Simulation summary

Formula  Case  Functional  Remark  Result
amorphous Al2O3 between TaN(001) electrodes with 4.8 more O per nm²  O atom (bonded to 2 Al at 1.74 to 1.79 Å and 1 Ta at 2.09 Å; 1.9 Å into the amorphous Al2O3 from the electrode's outer plane) in a stack  PBEsol ΔSCF on r2SCAN geometries  atoms' shifts narrowly missed their lab check; one small model of the interface; the stack has a lower, rebuilt form; the shift's zero is unsure by a few tenths of an eV  O 1s binding energy shift relative to the average in amorphous Al2O3 at 3 to 5.5 Å from the metal -0.40 eV; initial-state component of the O 1s BE shift (vs. mean BE 3–5.5 Å from the metal in a-Al2O3) 0.15 eV; ΔBE(O 1s) from final-state screening (vs. a-Al2O3 average at 3–5.5 Å from the metal) -0.55 eV
amorphous InGaZnO4 with a low mass density of 5.53 g cm⁻³  O atom (neighbours Ga at 1.82 Å (which has 5 O), Ga at 1.88 Å (5 O), Zn at 1.92 Å (4 O); 3.46 Å from the defect) at interstitial H (charge -1; as H on metal; nearest metals In at 1.9 Å, In at 2.3 Å, Ga at 3.2 Å, In at 3.2 Å and In at 3.3 Å)  HSE06 ΔSCF on r2SCAN geometries  not checked against measurements; a learned potential made the glass; usually not the lowest form at this charge; without the cell's charged background, about 0.2 eV higher per unit of positive charge  ΔBE(O 1s) relative to the O mean in the defect-free film -0.01 eV
OH-terminated α-cristobalite SiO2(101) bearing 4.9 single Si–OH groups per square nanometer  O atom (in C9H17N2O3Zr; bonded to C and O; accepting an H bond from O) of the adsorbed product of the step O-Zr(C5H5)(NMe2)2* + O3 → O-Zr(C5H5)(NMe2)(NMeCH2-OOOH)* (earlier: ZrCp(NMe2)3 binds at O-H and loses NMe2 as HNMe2), surface coverage 0.61 nm⁻²  PBEsol ΔSCF on r2SCAN+rVV10 geometries  not checked against measurements; the product may have lower forms; less sure, as electrons probably drifted into a level that the hole pulls down  O 1s XPS chemical shift referenced to the O-bonded O atom of gas-phase O3 -2.81 eV
cubic diamond (carbon)  N-O pair (NC–OC), charge -1, atom: O with 2 C at 1.37 Å, part of the defect  PBEsol ΔSCF on r2SCAN geometries  such values missed their lab check  O 1s XPS chemical shift vs. interstitial O (q = 0) -1.28 eV
amorphous Al2O3 on β-Ga2O3(-201)  O atom (bonded to 3 Ga at 1.82 to 1.90 Å; 1.1 Å into the β-Ga2O3 from the interface) in a stack  r2SCAN ΔSCF on HSE06 geometries  atoms' shifts narrowly missed their lab check; one small model of the interface; the glass has partly ordered  O 1s core-electron binding energy (CEBE) minus its mean inside the β-Ga2O3 0.25 eV
amorphous In-Ga-O with In:Ga = 1:1  O atom (neighbours In at 2.09 Å (which has 6 O), In at 2.11 Å (6 O), In at 2.24 Å (5 O), In at 2.26 Å (6 O); 3.19 Å from the defect) at an O vacancy (charge +2; the missing O was bonded to 1 In and 2 Ga; nearest metals Ga at 1.9 Å, In at 2.5 Å, Ga at 2.7 Å, In at 3.4 Å and Ga at 3.5 Å)  LAK ΔSCF on r2SCAN geometries  not checked against measurements; a learned potential made the glass; includes a lasting rearrangement of the glass; without the cell's charged background, about 0.2 eV higher per unit of positive charge  ΔBE(O 1s) relative to the O mean in the defect-free film 0.08 eV
baddeleyite-type hafnia  Y-H pair (Y_Hf–H_i), charge 0, atom: O with 1 H at 0.98 Å, 2 Hf at 2.14 to 2.24 Å, 1 Y at 2.27 Å and 1 O at 2.57 Å, 1.0 Å from the defect  r2SCAN ΔSCF  such values missed their lab check  O 1s core-level shift relative to the same site in the perfect crystal 2.13 eV; O 1s XPS chemical shift vs. the mean of all oxygen sites in the defect-free crystal 1.89 eV; initial-state component of the oxygen 1s XPS chemical shift, referenced to the same crystallographic site in the defect-free host 1.37 eV; final-state relaxation contribution to the O 1s BE shift from the perfect-lattice value at the same site 0.76 eV
zincite (zinc(II) oxide)  Ga-Na pair (GaZn–NaZn), charge 0, atom: O with 1 Ga at 1.83 Å, 2 Zn at 1.97 to 1.98 Å and 1 Na at 2.21 Å, 1.8 Å from the defect  r2SCAN ΔSCF  such values missed their lab check  change in oxygen 1s binding energy from its perfect-crystal value 0.15 eV; initial-state term of ΔEB(O 1s) (defective minus perfect crystal) -0.08 eV; final-state term of the O 1s CLS (referenced to the defect-free bulk) 0.23 eV
amorphous In-Ga-O with In:Ga = 2:1  O atom (neighbours In at 2.12 Å (which has 6 O), In at 2.16 Å (5 O), In at 2.20 Å (7 O), In at 2.27 Å (6 O)), melt-quench model no. 2, without defects  r2SCAN ΔSCF  not checked against measurements; a learned potential made the glass  ΔBE(O 1s) relative to the O mean in the defect-free film -0.68 eV
amorphous multicomponent oxide with In, Ga and Zn cations in a mole ratio of 2:1:1  O atom (of those within 4 Å) whose 1s level changes most at interstitial H (charge -1)  r2SCAN ΔSCF  not checked against measurements; a learned potential made the glass; without the cell's charged background, about 0.2 eV higher per unit of positive charge; some sites include a lasting rearrangement of the glass; most sites probably have a lower form  average O 1s binding energy shift of 27 sites with respect to the O average in the defect-free film -0.35 eV; O 1s binding energy minus its mean over O atoms in the defect-free film, lowest of 27 sites -0.96 eV; highest O 1s core-level shift among 27 sites, relative to the mean O 1s binding energy of the defect-free film 0.53 eV; mean O 1s core-level binding-energy shift over the 3 sites bonded to 2 In, 1 Ga and 1 Zn (relative to the O mean in the defect-free film) 0.09 eV; O 1s XPS binding energy shift from the oxygen average of the defect-free film, mean of the 5 sites coordinated to 2 In and 1 Zn -0.67 eV; O 1s XPS binding energy shift from the oxygen average of the defect-free film, mean of the 3 sites coordinated to 2 In and 2 Zn -0.68 eV
β-Si3N4(0001) slab terminated by 6.0 NH2 and 6.0 NH per square nanometer of surface  O atom (in C3H9HfO3; bonded to C and Hf; one of 3 alike) of the adsorbed product of the step N-H* + Hf(OMe)4 → N-Hf(OMe)3* + MeOH, surface coverage 0.67 nm⁻²  r2SCAN ΔSCF on r2SCAN+rVV10 geometries  not checked against measurements; the product may have lower forms  O 1s CLS vs. the central O of C–O–Hf in gaseous Hf(OMe)4 -2.43 eV; initial-state part of the O 1s shift (relative to O bonded to C and Hf in gaseous Hf(OMe)4) -1.38 eV; final-state (screening) part of the O 1s shift (relative to O bonded to C and Hf in gaseous Hf(OMe)4) -1.05 eV
0.25 ML O(fcc)/Ir(111)-(2×2)  O atom (in C6H15O3Si; bonded to C and Si, and to Ir of the surface) of reacted Si(OEt)4 (split into C6H15O3Si (on Ir and O) and C2H5O (on Ir)), surface coverage 0.98 nm⁻²  r2SCAN ΔSCF on r2SCAN+rVV10 geometries  not checked against measurements; other products may be lower  core-level O 1s binding-energy shift (relative to O bonded to C and Si in gaseous Si(OEt)4, after adding the adsorbate-free surface's work function) 0.00 eV; initial-state part of the O 1s shift (relative to O bonded to C and Si in gaseous Si(OEt)4, after adding the adsorbate-free surface's work function) 2.63 eV; final-state (screening) part of the O 1s shift (relative to O bonded to C and Si in gaseous Si(OEt)4, after adding the adsorbate-free surface's work function) -2.63 eV
MIM structure with a monoclinic ZrO2(010) dielectric, TiN(001) electrodes and 5.5 × 10¹⁴ cm⁻² of excess O  O atom (bonded to 3 Ti at 1.88 to 2.05 Å; bonded to the added Ti; 1.8 Å into the monoclinic ZrO2(010) from the electrode's outer plane) at Ti on Zr's site (3.0 Å into the monoclinic ZrO2(010) from the electrode's outer plane) in a stack  PBEsol ΔSCF on r2SCAN geometries  atoms' shifts narrowly missed their lab check; one small model of the interface  O 1s BE shift vs. the same atom without the defect 0.18 eV; initial-state O 1s binding energy shift relative to the same atom in the defect-free structure 0.30 eV; screening part of the defect-induced O 1s core-level shift (same atom, with vs. without the defect) -0.12 eV
amorphous In2O3  O atom (of a hydroxyl; neighbours In at 2.22 Å (which has 4 O), In at 2.28 Å (5 O), In at 2.47 Å (6 O); H at 0.980 Å; 0.98 Å from the defect) at an O vacancy holding two H (charge +2; as one H on metal and a hydroxyl; the missing O was bonded to 4 In; nearest metals In at 2.0 Å, In at 2.1 Å, In at 2.7 Å, In at 2.8 Å and In at 3.8 Å)  LAK ΔSCF on r2SCAN geometries  a learned potential made the glass; without the cell's charged background, about 0.2 eV higher per unit of positive charge  ΔBE(O 1s) relative to the O mean in the defect-free film 1.93 eV
amorphous Al2O3 on amorphous InGaZn4O7  O atom (bonded to 2 Al at 1.73 to 1.78 Å and 1 Zn at 1.91 Å; 2.9 Å from the defect's centre; 0.8 Å into the amorphous Al2O3 from the interface) at an O vacancy with added 2 H (charge +2; 0.1 Å into the amorphous Al2O3 from the interface) in a stack  PBEsol ΔSCF on HSE06 geometries  atoms' shifts narrowly missed their lab check; one small model of the interface; includes a wider rearrangement of the stack; atoms move off their sites; includes this model's interface dipole  O 1s binding energy shift relative to the average inside the defect-free amorphous InGaZn4O7 0.82 eV; initial-state O 1s CLS vs. the mean line of the defect-free a-InGaZn4O7 interior -0.22 eV; ΔBE(O 1s), final-state component, w.r.t. avg. BE inside defect-free a-InGaZn4O7 1.04 eV
SiO2/Si3N4  O atom (bonded to 2 Si at 1.62 Å with an angle of 124°; 5.5 Å into the amorphous SiO2 from the interface) in a stack  r2SCAN ΔSCF on HSE06 geometries  atoms' shifts narrowly missed their lab check; one small model of the interface  O 1s core-level shift with respect to the mean binding energy in the a-SiO2 interior 0.02 eV